Task: estimate the r²SCAN+rVV10 result for a polar Pca2_1 Hf0.5Zr0.5O2(001) slab between the (110) faces of two molybdenum electrodes shorted together (8 cation planes thick, ordered alloy, bcc Mo strained to fit the film, abrupt single-domain model, polarization counted from cubic fluorite, with 1/6 O removed for each outermost cation at its top interface, polarized toward the top interface, at the interface that the polarization points away from) (remark: not checked against measurements).
Answer: number of contacts per unit area between film Hf and electrode Mo atoms 12.6 per nm², smallest interatomic separation between film-side Hf and electrode-side Mo 2.95 Å and average Hf(film)–Mo(electrode) contact distance 3.41 Å